According to MS-PBEl, BaZnIn3 (I4mm) has a DOS within ~0.2 eV of E_F of 0.378 states/eV per atom.